formula, symmetry, case, method, long-time d-shell moment in the paramagnet (maximum over sites) [Bohr magnetons], largest equal-time local magnetic moment of any d shell [Bohr magnetons]
trigonal MnTi₃C₂As₂, P3m1, "neutral vacant titanium site (Va_Ti) (site 2 of 3), 32-atom supercell", PBEsol+DMFT, 1.672, 2.442